DFT results

Compound, Space group, Case, Functional, Remark, Result, experimental value
Ruddlesden-Popper SrGd2Al2O7, -, "neutral Gd vacancy defect, supercell of 48 atoms", PBEsol, -, computed widest band gap in the vicinity of the Fermi level 2.388 eV; computed E_LUMO − E_HOMO 0.000 eV, -
MoP, P3m1, "F substituting for P, 1 in 18", r2SCAN, -, energy of substitution 0.95 eV, -
cubic Cs3CrF6, Fm-3m, -, r2SCAN, -, magnetization M 0.30 μ_B/atom, -
rhombohedral Ru5Ni2(0001) slab, R-3m, thickness t = 14.8 Å, PBEsol, -, DOS near E_F (about ±0.2 eV) 1.408 states/eV per atom, -
orthorhombic HfTi3C2N2, Pmmm, "neutral Hf vacancy defect, vs. pure elements, 32 atoms/cell", PBEsol, -, E_f 7.08 eV, -
trigonal NaBa3Ru2O9, P-3m1, -, rMS-RPBEl, -, DOS near E_F (about ±0.4 eV) 0.629 states/eV per atom, -
BaCa3Ir, R-3m, "Cs substituting for Ba, 1 in 7", r2SCAN, -, energy of substitution 0.64 eV, -
rhombohedral Y4PtZn2Al(11-20) slab, R-3m, thickness t = 12.4 Å, r2SCAN, -, computed band gap 0.00 eV, -
trirutile Ta2VO6, -, "Te-for-Ta substitution, x_Te = 12.5%", r2SCAN, not the ground state, cell spin magnetic moment 11 Bohr magnetons; highest spin moment of any atom 2.132 Bohr magnetons, -
1T-SnSe2, P-3m1, "Pd-for-Sn substitution, substituted fraction x = 1/9", GW (G0W0 from r2SCAN), -, computed widest band gap in the vicinity of the Fermi level 1.445 eV; computed E_LUMO − E_HOMO 1.445 eV, undoped SnSe2 (P-3m1): band gap = 1.0 eV
SrCa3Si2, Pmc21, -, r2SCAN, -, computed band gap 0.64 eV, -
monoclinic Mg2YIn3, C2/m, -, r2SCAN, -, DOS near E_F (about ±0.4 eV) 0.376 states/eV per atom, -
SrAuAs, P-6m2, "neutral Au-on-As antisite, 24-atom cell, from the pure elements", MACE-MPA-0 (machine-learned potential), -, E_f 1.05 eV, -
monoclinic Cs2BaSn2S4, C2/m, -, HISS, -, "computed direct gap E_g,dir 1.673 eV; hole effective mass (harmonic mean over directions) 0.621 m_e", -
RbLaTl2I6, R3, "In substituting for Tl (site 1 of 2), 1 in 6", PBEsol, -, energy of substitution 0.39 eV, -
tetragonal MgPt2In, P4/mmm, "Hg-for-In substitution, substituted fraction x = 1/8", PBEsol, -, energy of substitution 0.49 eV, -
half-Heusler ZrIrAs, -, -, LDA, -, computed widest band gap in the vicinity of the Fermi level 0.310 eV; computed E_LUMO − E_HOMO 0.310 eV, -
trigonal CoCuSn2(10-10) slab, P-3m1, thickness t = 6.9 Å, r2SCAN, -, WF 4.38 eV, -
orthorhombic Sr3SiO, Imma, "Sb-for-Si substitution, substituted fraction x = 1/8", r2SCAN, doubtful, cell spin magnetic moment 0.250 Bohr magnetons; highest spin moment of any atom 0.006 Bohr magnetons, -
Ti2FePt2CuAl2, P-4m2, -, BEEF-vdW, -, DOS near E_F (about ±0.4 eV) 0.529 states/eV per atom; spin polarization ratio near the Fermi energy 18.86 %; highest spin moment of any atom 1.631 Bohr magnetons, -
trigonal Mn2Rh3Sb, P-3m1, -, HSEsol, -, computed band gap 0.00 eV, -
PbSO, P213, -, WC, doubtful: it includes the strain energy of another functional's geometry, formation enthalpy -0.33 eV atom⁻¹, -
monoclinic CaPt4Au8, C2/m, "neutral interstitial Au, vs. pure elements, 26 atoms/cell", PBEsol, -, E_f 1.55 eV, -
high-pressure clinoenstatite (MgSiO3), -, "B-for-Si substitution, substituted fraction x = 1/8", DD-RSH-CAM, -, computed E_LUMO − E_HOMO 6.285 eV; cell spin magnetic moment 1 Bohr magnetons; highest spin moment of any atom 0.781 Bohr magnetons, -